Computed values

1. interstitial Si near the interface of SiO2 on Si3N4, 2.4 Å into the amorphous Si3N4 from interface 1, bonded to 2 N + 1 O + 1 Si at charge +2, bonded to 2 N + 1 Si at charge -2: HSE06 hybrid DFT (remark: one site in one model; includes a wider rearrangement of the stack; the defect moves or rebonds away from this site; this method missed its lab check) transition level above valence band of amorphous Si3N4 (+1/0) 1.53 eV, transition level below conduction band of amorphous Si3N4 (+1/0) 2.92 eV, transition level above valence band of amorphous SiO2 (+1/0) 3.94 eV, transition level below conduction band of amorphous SiO2 (+1/0) 3.53 eV